Task: estimate the r²SCAN result for orthorhombic HoRhGe in Pnma (remark: 4f moments left out).
Answer: net magnetization 0.00 μB/atom

Q: What does HSE06 give for orthorhombic ZnGaON in Pmc21?
A: The net magnetization is 0.00 μB/atom.

Q: What does r²SCAN give for hexagonal La2O3 in P-3m1?
A: The net magnetization is 0.00 μB/atom.

Q: What does HSE06 give for GeSb4Se4 in P-3m1?
A: The net magnetization is 0.00 μB/atom.